Crystal & Symmetry & Case & Theory & Remark & Result \\
\hline
InGaZnO$_4$ (amorphous, surface OH: 6.9 nm⁻²) & - & band of the bend of OH bonded to Ga and In (the higher in wavenumber of 2 such; one mode per cell) at the reacting site before the step O-H* + O-HfCl3* → (O)2HfCl2* + HCl (earlier: HfCl4 binds at O-H and loses Cl as HCl), cell area 1.2 nm² & PBEsol & such values missed their lab check in r2SCAN+rVV10; one small patch, and a learned potential made the glass & harmonic frequency 824 cm-1 \\
hydroxylated (101) face of α-cristobalite SiO$_2$ with 4.9 OH nm⁻² present as single silanols & - & band of the bend of CH bonded to two C (the 6th highest in wavenumber of 8 such; one mode per cell) at the reacting site after the step O-H* + SiPh(OMe)3 → O-SiPh(OMe)2* + MeOH, cell area 1.6 nm² & r2SCAN+rVV10 & such values missed their lab check in r2SCAN+rVV10; the product may have lower forms & harmonic frequency 873 cm-1; harmonic wavenumber with deuterium substituted for hydrogen 679 cm-1 \\
ZB indium phosphide & - & complex formed by an O substitutional on P and a Be substitutional on In, charge 0, C3v symmetry, local vibrational mode: the 6th highest of 8, in a phonon gap & r2SCAN & its lab check passed, but had no case like this & harmonic vibrational frequency 256 cm-1; harmonic wavenumber after ¹⁶O → ¹⁸O isotopic substitution of the defect's oxygen 255 cm-1 \\
cuprite (copper(I) oxide) & - & complex formed by H in an interstitial position and a Na substitutional on Cu, charge +1, C1 symmetry, local vibrational mode: the 3rd highest of 6, a bend or wag of H across its bond to O & r2SCAN & the structure may be metastable in r2SCAN & harmonic vibrational frequency 750 cm-1; ω$_{harm}$ (¹⁶O→¹⁸O, one O at 0.98 Å from defect H) 741 cm-1 \\
hydrogen-terminated silicon (100)-(2×1) with one hydrogen atom at each end of every dimer & - & band of the C-N stretch of N bonded to C and Mo (mixed with the Mo-N stretch of N bonded to C and Mo; the 3rd highest in wavenumber of 3 such; 2 modes per cell) at the reacting site after the step Si-H* + Mo(NtBu)2(NMe2)2 → Si-Mo(NtBu)2(NMe2)* + HNMe2, cell area 1.2 nm² & rev-vdW-DF2 & the product may have lower forms & intensity-weighted ⟨ν̃_harm⟩ 584 cm-1 \\
bare Ge(100), with buckled dimers (p(2×2)) & - & band of the umbrella of CH3 bonded to N (4 modes per cell) at the reacting site after the step Hf(NEtMe)4 → Hf(NEtMe)3* + NEtMe*, 1.3 nm² cell & PBEsol & another conformer than in r2SCAN+rVV10; the product may have lower forms & intensity-weighted ⟨ν̃_harm⟩ 1359 cm-1 \\
clean Ir(111) & - & band of the umbrella of CH3 bonded to Al (one mode per cell) at the reacting site before the step Cl* + AlMe2* → AlMe2Cl (earlier: AlMe2Cl monomer dissociates at its bond to Cl), cell area 1.0 nm² & r2SCAN+rVV10 & such values missed their lab check in r2SCAN+rVV10 & harmonic frequency 1190 cm-1; harmonic wavenumber with deuterium substituted for hydrogen 934 cm-1 \\
clean Mo(110) & - & band of the antisymmetric deformation of CH3 bonded to In (2 modes per cell) at the reacting site after the step InMe3 → InMe2* + Me*, cell area 1.1 nm² & PBEsol & such values missed their lab check in r2SCAN+rVV10; the product may have lower forms & intensity-weighted ⟨ν̃_harm⟩ 1375 cm-1 \\
β-Si$_3$N$_4$(0001) with surface densities of 6.0 nm⁻² for OH and 6.0 nm⁻² for NH & - & band of the bend of NH bonded to two Si (the higher in wavenumber of 2 such; one mode per cell) at the reacting site before the step O-H* + Hf(NMe2)4 → O-Hf(NMe2)3* + HNMe2, cell area 1.5 nm² & PBEsol & such values missed their lab check in r2SCAN+rVV10 & harmonic frequency 1165 cm-1 \\
hexagonal lanthana & - & complex formed by a Si substitutional on La and a N substitutional on O, charge 0, at a 4-fold site of O, C1 but nearly Cs symmetry, local vibrational mode: the highest of 5, mainly a stretch of Si-N & HSE06 at r2SCAN's lattice & its lab check passed, but had no case like this & harmonic vibrational frequency 878 cm-1 \\
hydroxylated α-Al$_2$O$_3$(1$\bar{1}$02) slab bearing 4.1 terminal and 4.1 bridged OH per square nanometer of surface & - & band of the bend of OH bonded to three Al (the higher in wavenumber of 2 such; 3 modes per cell) at the reacting site before the step O-H* + SiMe3(NMe2) → O-SiMe3* + HNMe2, cell area 1.2 nm² & PBEsol & such values missed their lab check in r2SCAN+rVV10 & intensity-weighted ⟨ν̃_harm⟩ 1266 cm-1 \\
clean W(110) & - & band of the antisymmetric deformation of CH3 bonded to N (the lower in wavenumber of 2 such; 2 modes per cell) at the reacting site after the step SiMe3(NMe2) → SiMe3* + NMe2*, cell area 1.1 nm² & PBEsol & such values missed their lab check in r2SCAN+rVV10; the product may have lower forms & intensity-weighted ⟨ν̃_harm⟩ 1298 cm-1 \\
2H-tungsten diselenide & - & complex formed by a P substitutional on Se and a N substitutional on Se, 2H polytype, at the measured lattice, charge 0, C1 symmetry, local vibrational mode: the 6th highest of 7, mainly a stretch of W-P & r2SCAN & - & harmonic vibrational frequency 346 cm-1 \\
4H-silicon carbide & P6$_3$mc & complex formed by a vanadium substitutional on Si and a P substitutional on Si, 4H polytype, charge 0, C1 symmetry, local vibrational mode: the only one, mostly of atoms other than the defect's P, in a phonon gap & RPBE at r2SCAN's lattice & its lab check passed, but had no case like this & harmonic vibrational frequency 661 cm-1 \\
wurtzite GaN & P63mc & F on N's site next to P on N's site, charge +2, Cs symmetry, local vibrational mode: the 3rd highest of 4, in a phonon gap & RPBE at r2SCAN's lattice & its lab check passed, but had no case like this & harmonic vibrational frequency (72-site supercell, single k-point) 451 cm-1 \\
bare InAs(110) & - & gain peak (mostly the umbrella of CH3 bonded to Si) in the infrared difference spectrum (after less before, reacting groups only, field normal to the surface, 20 cm-1 line width) of the step SiMe3(NMe2) → SiMe3* + NMe2*, 1.6 nm² cell & r2SCAN+rVV10 & the product may have lower forms & harmonic frequency 1255 cm-1 \\